Q: What does r2SCAN-D4/SMD//B3LYP-D4 with no outer waters give for the aqueous conversion of [VO(H3SiO4)2(H2O)3]⁺ (distorted octahedral, singlet, ligand bound by 2 O, protonated at O ×6) to [VO(H3SiO4)2(H2O)2]⁺ (square pyramidal, singlet, ligand bound by 2 O, protonated at O ×6) (balanced by liquid water; ligand, in any protonation state: silicate) (remark: not checked against measurements)?
A: The standard Gibbs energy change (ΔG°, 25 °C) is 16.4 kJ mol⁻¹.

Task: estimate the r2SCAN-D4/SMD//B3LYP-D4 with no outer waters result for the aqueous conversion of [Ti(C2O4)3]²⁻ (distorted octahedral, singlet, ligand bound by 6 carboxyl O) to [Ti(C2O4)3(H2O)]²⁻ (capped octahedral, singlet, ligand bound by 6 carboxyl O) (balanced by liquid water; ligand, in any protonation state: oxalate) (remark: not checked against measurements).
Answer: standard Gibbs energy change (ΔG°, 25 °C) 27.6 kJ mol⁻¹

Task: estimate the LC-ωPBE-D3(BJ)/SMD//B3LYP-D4 with no outer waters result for the aqueous conversion of [Ce(C7H3NO4)(H2O)6]⁺ (capped square antiprismatic, doublet, ligand bound by 2 carboxyl O and 1 ring N) to [Ce(C7H3NO4)(H2O)4]⁺ (capped trigonal prismatic, doublet, ligand bound by 2 carboxyl O and 1 ring N) (balanced by liquid water; ligand, in any protonation state: dipicolinate) (remark: not checked against measurements).
Answer: standard Gibbs energy change (ΔG°, 25 °C) 1.6 kJ mol⁻¹

Q: What does r2SCAN-D4/SMD//B3LYP-D4 with no outer waters give for the aqueous conversion of [VO(C2H3O2)(H2O)4]⁺ (distorted octahedral, doublet, ligand bound by 1 carboxyl O) to [VO(C2H3O2)(H2O)3]⁺ (square pyramidal, doublet, ligand bound by 1 carboxyl O) (balanced by liquid water; ligand, in any protonation state: acetate) (remark: not checked against measurements)?
A: The standard Gibbs energy change (ΔG°, 25 °C) is 9.7 kJ mol⁻¹.

Q: What does ωB97M-V/SMD//B3LYP-D4 with 12 explicit outer waters and a learned potential's vibrations give for the aqueous conversion of [Ce(C2H6O2)(H2O)6]³⁺ (dodecahedral, doublet, ligand bound by 2 alcohol OH, protonated at coordinated alcohol O ×2) to [Ce(C2H6O2)(H2O)8]³⁺ (capped square antiprismatic, doublet, ligand bound by 1 alcohol OH, protonated at alcohol O and coordinated alcohol O) (balanced by liquid water; ligand, in any protonation state: ethylene glycol) (remark: not checked against measurements; unsure by about 10 kJ/mol)?
A: The standard Gibbs energy change (ΔG°, 25 °C) is 21.0 kJ mol⁻¹.

Q: What does ωB97M-V/SMD//B3LYP-D4 with no outer waters give for the aqueous conversion of [In(C2H3N3)2(OH)(H2O)3]²⁺ (octahedral, singlet, ligand bound by 2 ring N, protonated at ring N ×2) to [In(C2H3N3)2(OH)(H2O)4]²⁺ (pentagonal bipyramidal, singlet, ligand bound by 2 ring N, protonated at ring N ×2) (balanced by liquid water; ligand, in any protonation state: 1,2,4-triazole) (remark: not checked against measurements)?
A: The standard Gibbs energy change (ΔG°, 25 °C) is 3.6 kJ mol⁻¹.

Task: estimate the ωB97M-V/SMD//B3LYP-D4 with 12 explicit outer waters and a learned potential's vibrations result for the aqueous conversion of [Bi(C3H4N2)2(H2O)6]³⁺ (square antiprismatic, singlet, ligand bound by 2 ring N, protonated at ring N ×2) to [Bi(C3H4N2)2(H2O)5]³⁺ (capped trigonal prismatic, singlet, ligand bound by 2 ring N, protonated at ring N ×2) (balanced by liquid water; ligand, in any protonation state: imidazole) (remark: not checked against measurements; unsure by about 10 kJ/mol).
Answer: standard Gibbs energy change (ΔG°, 25 °C) 18.0 kJ mol⁻¹

Task: estimate the LC-ωPBE-D3(BJ)/SMD//B3LYP-D4 with no outer waters result for the aqueous conversion of [Fe(C6H12NO4)(H2O)2]²⁺ (distorted octahedral, sextet, ligand bound by 2 alcohol OH, 1 amine N and 1 carboxyl O, protonated at coordinated alcohol O ×2) to [Fe(C6H13NO4)(OH)(H2O)4]²⁺ (octahedral, sextet, ligand bound by 1 carboxyl O, protonated at alcohol O ×2 and amine N) (balanced by liquid water; ligand, in any protonation state: bicinate) (remark: not checked against measurements).
Answer: standard Gibbs energy change (ΔG°, 25 °C) 20.2 kJ mol⁻¹

Task: estimate the LC-ωPBE-D3(BJ)/SMD//B3LYP-D4 with no outer waters result for the aqueous conversion of [Au(C2H4NO2)2]⁺ (square planar, singlet, ligand bound by 2 amine N and 2 carboxyl O) to [Au(C2H4NO2)(C2H5NO2)(OH)]⁺ (square planar, singlet, ligand bound by 2 amine N and 1 carboxyl O, protonated at carboxyl O) (balanced by liquid water; ligand, in any protonation state: glycinate) (remark: not checked against measurements).
Answer: standard Gibbs energy change (ΔG°, 25 °C) 28.1 kJ mol⁻¹

Q: What does r2SCAN-D4/SMD//B3LYP-D4 with no outer waters give for the aqueous conversion of [CrO2(C2O4)(H2O)] (distorted trigonal bipyramidal, singlet, ligand bound by 2 carboxyl O) to [CrO2(C2HO4)(OH)] (tetrahedral, singlet, ligand bound by 1 carboxyl O, protonated at carboxyl O) (balanced by liquid water; ligand, in any protonation state: oxalate) (remark: not checked against measurements)?
A: The standard Gibbs energy change (ΔG°, 25 °C) is 4.2 kJ mol⁻¹.

Q: What does ωB97M-V/SMD//B3LYP-D4 with no outer waters give for the aqueous conversion of [Ba(C2H5O7P2)(H2O)6]⁻ (distorted dodecahedral, singlet, ligand bound by 2 phosphoryl O, protonated at alcohol O and phosphoryl O) to [Ba(C2H5O7P2)(H2O)7]⁻ (capped square antiprismatic, singlet, ligand bound by 2 phosphoryl O, protonated at alcohol O and phosphoryl O) (balanced by liquid water; ligand, in any protonation state: 1-hydroxyethane-1,1-diphosphonate) (remark: not checked against measurements)?
A: The standard Gibbs energy change (ΔG°, 25 °C) is 13.7 kJ mol⁻¹.

Task: estimate the ωB97M-V/SMD//B3LYP-D4 with no outer waters result for the aqueous conversion of [CrO3(C2H4O2)] (tetrahedral, singlet, ligand bound by 1 carboxyl O, protonated at carboxyl O) to [CrO2(C2H3O2)(OH)] (trigonal bipyramidal, singlet, ligand bound by 2 carboxyl O) (balanced by liquid water; ligand, in any protonation state: acetate) (remark: not checked against measurements).
Answer: standard Gibbs energy change (ΔG°, 25 °C) 11.1 kJ mol⁻¹

Q: What does LC-ωPBE-D3(BJ)/SMD//B3LYP-D4 with no outer waters give for the aqueous conversion of [In(C6H6O7)(H2O)4]⁺ (pentagonal bipyramidal, singlet, ligand bound by 1 alcohol OH and 2 carboxyl O, protonated at carboxyl O and coordinated alcohol O) to [In(C6H6O7)(H2O)4]⁺ (octahedral, singlet, ligand bound by 1 alcohol O and 1 carboxyl O, protonated at carboxyl O ×2) (ligand, in any protonation state: citrate) (remark: not checked against measurements)?
A: The standard Gibbs energy change (ΔG°, 25 °C) is -18.2 kJ mol⁻¹.

Task: estimate the r2SCAN-D4/SMD//B3LYP-D4 with no outer waters result for the aqueous conversion of [Fe(C7H4O3)(H2O)4]⁺ (octahedral, sextet, ligand bound by 1 carboxyl O and 1 phenolic O) to [Fe(C7H5O3)(OH)(H2O)3]⁺ (octahedral, sextet, ligand bound by 2 carboxyl O, protonated at phenolic O) (balanced by liquid water; ligand, in any protonation state: salicylate) (remark: not checked against measurements).
Answer: standard Gibbs energy change (ΔG°, 25 °C) 22.9 kJ mol⁻¹

Q: What does r2SCAN-D4/SMD//B3LYP-D4 with no outer waters give for the aqueous conversion of [Pt(SO4)(OH)(H2O)2]⁻ (square planar, singlet, ligand bound by 1 sulfuryl O) to [Pt(SO4)(OH)(H2O)]⁻ (square planar, singlet, ligand bound by 2 sulfuryl O) (balanced by liquid water; ligand, in any protonation state: sulfate) (remark: not checked against measurements)?
A: The standard Gibbs energy change (ΔG°, 25 °C) is 9.6 kJ mol⁻¹.

Q: What does ωB97M-V/SMD//B3LYP-D4 with no outer waters give for the aqueous conversion of [Sc(C6H4O2)2(H2O)2]⁻ (distorted octahedral, singlet, ligand bound by 4 phenolic O) to [Sc(C6H4O2)2(H2O)3]⁻ (octahedral, singlet, ligand bound by 3 phenolic O) (balanced by liquid water; ligand, in any protonation state: catecholate) (remark: not checked against measurements)?
A: The standard Gibbs energy change (ΔG°, 25 °C) is 35.0 kJ mol⁻¹.

Task: estimate the LC-ωPBE-D3(BJ)/SMD//B3LYP-D4 with no outer waters result for the aqueous conversion of [Te(C2H3O2)(OH)3(H2O)] (distorted square pyramidal, singlet, ligand bound by 1 carboxyl O) to [Te(C2H3O2)(OH)3] (seesaw, singlet, ligand bound by 1 carboxyl O) (balanced by liquid water; ligand, in any protonation state: acetate) (remark: not checked against measurements).
Answer: standard Gibbs energy change (ΔG°, 25 °C) -8.9 kJ mol⁻¹

Q: What does ωB97M-V/SMD//B3LYP-D4 with no outer waters give for the aqueous conversion of [Pb(C6H6O7)(H2O)5] (distorted pentagonal pyramidal, singlet, ligand bound by 1 carboxyl O, protonated at alcohol O and carboxyl O) to [Pb(C6H6O7)] (trigonal pyramidal, singlet, ligand bound by 1 alcohol OH and 2 carboxyl O, protonated at carboxyl O and coordinated alcohol O) (balanced by liquid water; ligand, in any protonation state: citrate) (remark: not checked against measurements)?
A: The standard Gibbs energy change (ΔG°, 25 °C) is -24.9 kJ mol⁻¹.

Task: estimate the PBE0-D3(BJ)/SMD//B3LYP-D4 with no outer waters result for the aqueous conversion of [Ga(C6H12NO4)(H2O)2]²⁺ (octahedral, singlet, ligand bound by 2 alcohol OH, 1 amine N and 1 carboxyl O, protonated at coordinated alcohol O ×2) to [Ga(C6H12NO4)(H2O)3]²⁺ (octahedral, singlet, ligand bound by 1 alcohol OH, 1 amine N and 1 carboxyl O, protonated at alcohol O and coordinated alcohol O) (balanced by liquid water; ligand, in any protonation state: bicinate) (remark: not checked against measurements).
Answer: standard Gibbs energy change (ΔG°, 25 °C) 6.4 kJ mol⁻¹

Task: estimate the ωB97M-V/SMD//B3LYP-D4 with 12 explicit outer waters and a learned potential's vibrations result for the aqueous conversion of [CuBr2]⁻ (linear, singlet) to [CuBr2(H2O)]⁻ (trigonal planar, singlet) (balanced by liquid water) (remark: not checked against measurements; unsure by about 10 kJ/mol).
Answer: standard Gibbs energy change (ΔG°, 25 °C) 2.0 kJ mol⁻¹

Task: estimate the ωB97M-V/SMD//B3LYP-D4 with no outer waters result for the aqueous conversion of [Co(C7H5O2)(H2O)5]⁺ (octahedral, quartet, ligand bound by 1 carboxyl O) to [Co(C7H5O2)(H2O)4]⁺ (octahedral, quartet, ligand bound by 2 carboxyl O) (balanced by liquid water; ligand, in any protonation state: benzoate) (remark: not checked against measurements).
Answer: standard Gibbs energy change (ΔG°, 25 °C) -2.2 kJ mol⁻¹